GaScInN3 [Imm2] / PBEsol / lowest optical phonon at the zone centre (negative if imaginary) -96.88 cm⁻¹ / mean electronic relative permittivity 9.468 / long-wavelength refractive index (mean over directions) 3.077
L12 Au₃Pd / PBEsol / lowest optical phonon at the zone centre (negative if imaginary) 96.91 cm⁻¹
Ti-Ta-Ru-Al compound TiTaRuAl [P4mm, no. 99] / PBE / lowest optical phonon at the zone centre (negative if imaginary) 121.3 cm⁻¹
lead ruthenium tin oxide (Pb₂RuSnO₆) [P4/mmm, no. 123] / SevenNet-0 (machine-learned potential) / lowest optical phonon at the zone centre (negative if imaginary) -124.5 cm⁻¹